GaN, Mg dopant on a Ga site adjacent to a Li dopant on a Ga site (Mg_{Ga}–Li_{Ga}), charge -1, spin 1, about Cs symmetry, nucleus: Ga with 4 N at 1.90 to 1.96 Å, 3.93 Å from the atom with the most spin, mean of 2 alike by DD-PBE0 on HSE06 geometries (remark: the isotropic part lacks core polarization) → Fermi contact term for ⁶⁹Ga -46.7 MHz, ⁶⁹Ga anisotropic hyperfine parameter b (A∥ = a + 2b) 0.86 MHz